Computed values

| Compound | Symmetry | Theory | Result |
|---|---|---|---|
| Sr$_{2}$Rh$_{2}$Al | Immm, no. 71 | r2SCAN | field gradient Vzz (Sr) -6.61 ×10²¹ V/m²; field gradient's asymmetry (Sr) 0.22; quadrupole coupling size (Sr) 48.8 MHz; highest NQR line (Sr) 8.10 MHz; field gradient Vzz (Rh) -11.1 ×10²¹ V/m²; field gradient's asymmetry (Rh) 0.27 |
| BaAgAsSe3 | C2/m | r2SCAN+rVV10 | field gradient Vzz (Ag) -9.61 ×10²¹ V/m²; field gradient's asymmetry (Ag) 0.95; field gradient Vzz (Ba) -6.65 ×10²¹ V/m²; field gradient's asymmetry (Ba) 0.22; quadrupole coupling size (Ba) 38.0 MHz; highest NQR line (Ba) 19.1 MHz |
| Pd8AgGe2 | Immm | r2SCAN | field gradient Vzz (Ag) -1.05 ×10²¹ V/m²; field gradient's asymmetry (Ag) 0.98; field gradient Vzz (Ge) 3.32 ×10²¹ V/m²; field gradient's asymmetry (Ge) 0.61; quadrupole coupling size (Ge) 15.8 MHz; highest NQR line (Ge) 2.54 MHz |
| C$_{4}$H$_{14}$F$_{2}$N$_{2}$O$_{10}$P$_{2}$U$_{2}$ | P-1, no. 2 | r2SCAN+rVV10 | field gradient Vzz (N) -2.16 ×10²¹ V/m²; field gradient's asymmetry (N) 0.73; quadrupole coupling size (N) 1.07 MHz; highest NQR line (N) 0.997 MHz; field gradient Vzz (U) 101 ×10²¹ V/m²; field gradient's asymmetry (U) 0.08 |
| Y6CoS4 | Cmcm | r2SCAN | field gradient Vzz (Co) -4.03 ×10²¹ V/m²; field gradient's asymmetry (Co) 0.30; quadrupole coupling size (Co) 41.0 MHz; highest NQR line (Co) 8.70 MHz |
| Pd2BiSb | P-6m2 | r2SCAN | field gradient Vzz (Pd) -5.07 ×10²¹ V/m²; field gradient's asymmetry (Pd) 0.00; quadrupole coupling size (Pd) 80.8 MHz; highest NQR line (Pd) 24.3 MHz; field gradient Vzz (Bi) 13.1 ×10²¹ V/m²; field gradient's asymmetry (Bi) 0.00 |
| Ca$_{6}$AgGa | I4/mmm, no. 139 | r2SCAN | field gradient Vzz (Ag) 0.48 ×10²¹ V/m²; field gradient's asymmetry (Ag) 0.00; field gradient Vzz (Ga) 0.16 ×10²¹ V/m²; field gradient's asymmetry (Ga) 0.00; quadrupole coupling size (Ga) 0.676 MHz; highest NQR line (Ga) 0.338 MHz |
| ThWB$_{4}$ | Cmmm, no. 65 | r2SCAN | field gradient Vzz (Th) -11.1 ×10²¹ V/m²; field gradient's asymmetry (Th) 0.83; quadrupole coupling size (Th) 837 MHz; highest NQR line (Th) 227 MHz; field gradient Vzz (W) -6.88 ×10²¹ V/m²; field gradient's asymmetry (W) 0.74 |
| ScZr$_{2}$Zn$_{6}$ | P6/mmm, no. 191 | r2SCAN | field gradient Vzz (Sc) -2.82 ×10²¹ V/m²; field gradient's asymmetry (Sc) 0.00; quadrupole coupling size (Sc) 15.0 MHz; highest NQR line (Sc) 3.21 MHz; field gradient Vzz (Zr) -11.4 ×10²¹ V/m²; field gradient's asymmetry (Zr) 0.00 |
| Tl$_{6}$I$_{5}$Br | C2/m, no. 12 | r2SCAN+rVV10 | field gradient Vzz (Br) -0.56 ×10²¹ V/m²; field gradient's asymmetry (Br) 0.94; quadrupole coupling size (Br) 4.17 MHz; highest NQR line (Br) 2.37 MHz |
| SnNb$_{2}$O$_{6}$ | R3m, no. 160 | r2SCAN | field gradient Vzz (Nb) 7.35 ×10²¹ V/m²; field gradient's asymmetry (Nb) 0.34; quadrupole coupling size (Nb) 56.9 MHz; highest NQR line (Nb) 9.39 MHz |
| BaSrPdIn | R3m | r2SCAN+rVV10 | field gradient Vzz (In) 13.9 ×10²¹ V/m²; field gradient's asymmetry (In) 0.00; quadrupole coupling size (In) 259 MHz; highest NQR line (In) 43.2 MHz |
| La4RuZn | C2/c | r2SCAN | field gradient Vzz (Ru) -22.5 ×10²¹ V/m²; field gradient's asymmetry (Ru) 0.34; quadrupole coupling size (Ru) 251 MHz; highest NQR line (Ru) 73.6 MHz; field gradient Vzz (Zn) 0.67 ×10²¹ V/m²; field gradient's asymmetry (Zn) 0.89 |
| Yb(HF)(BF$_{4}$)$_{2}$F | P2$_{1}$/m, no. 11 | r2SCAN | field gradient Vzz (H) 3.17 ×10²¹ V/m²; field gradient's asymmetry (H) 0.04; quadrupole coupling size (H) 0.219 MHz; highest NQR line (H) 0.166 MHz |
| LaCrAsO | P4/nmm, no. 129 | r2SCAN | field gradient Vzz (O) 0.86 ×10²¹ V/m²; field gradient's asymmetry (O) 0.00; quadrupole coupling size (O) 0.535 MHz; highest NQR line (O) 0.160 MHz |
| Sr$_{2}$AgBiO$_{6}$ | P2$_{1}$/c, no. 14 | r2SCAN | field gradient Vzz (Ag) -2.11 ×10²¹ V/m²; field gradient's asymmetry (Ag) 0.70; field gradient Vzz (Sr) 5.67 ×10²¹ V/m²; field gradient's asymmetry (Sr) 0.83; quadrupole coupling size (Sr) 41.8 MHz; highest NQR line (Sr) 6.57 MHz |
| Sc$_{4}$Ag$_{3}$In | R-3m, no. 166 | r2SCAN | field gradient Vzz (In) -1.53 ×10²¹ V/m²; field gradient's asymmetry (In) 0.00; quadrupole coupling size (In) 28.6 MHz; highest NQR line (In) 4.76 MHz |
| Er2OBr3 | C2/m | r2SCAN+rVV10 | field gradient Vzz (O) -1.48 ×10²¹ V/m²; field gradient's asymmetry (O) 0.53; quadrupole coupling size (O) 0.916 MHz; highest NQR line (O) 0.262 MHz |
| Cs$_{2}$GeI$_{2}$Cl$_{4}$ | I4/mmm, no. 139 | r2SCAN+rVV10 | field gradient Vzz (Cl) 19.2 ×10²¹ V/m²; field gradient's asymmetry (Cl) 0.08; quadrupole coupling size (Cl) 37.9 MHz; highest NQR line (Cl) 18.9 MHz |
| TiNbB$_{4}$ | P6/mmm, no. 191 | r2SCAN | field gradient Vzz (Ti) 2.28 ×10²¹ V/m²; field gradient's asymmetry (Ti) 0.00; quadrupole coupling size (Ti) 13.6 MHz; highest NQR line (Ti) 2.92 MHz; field gradient Vzz (Nb) 4.08 ×10²¹ V/m²; field gradient's asymmetry (Nb) 0.00 |
| NpNiSn | Pnma, no. 62 | r2SCAN | field gradient Vzz (Ni) 1.59 ×10²¹ V/m²; field gradient's asymmetry (Ni) 0.92; quadrupole coupling size (Ni) 6.22 MHz; highest NQR line (Ni) 3.53 MHz; field gradient Vzz (Sn) -3.79 ×10²¹ V/m²; field gradient's asymmetry (Sn) 0.61 |
| Hf4GaSiC2 | P-6m2 | r2SCAN | field gradient Vzz (C) 0.22 ×10²¹ V/m²; field gradient's asymmetry (C) 0.00 |
| LaAuZn | P6$_{3}$/mmc, no. 194 | r2SCAN | field gradient Vzz (La) 2.98 ×10²¹ V/m²; field gradient's asymmetry (La) 0.00; quadrupole coupling size (La) 14.8 MHz; highest NQR line (La) 3.18 MHz; field gradient Vzz (Zn) 10.6 ×10²¹ V/m²; field gradient's asymmetry (Zn) 0.00 |
| PdCrPaO$_{6}$ | P-31c, no. 163 | r2SCAN | field gradient Vzz (Cr) -0.42 ×10²¹ V/m²; field gradient's asymmetry (Cr) 0.75; quadrupole coupling size (Cr) 1.52 MHz; highest NQR line (Cr) 0.831 MHz; field gradient Vzz (O) 12.6 ×10²¹ V/m²; field gradient's asymmetry (O) 0.56 |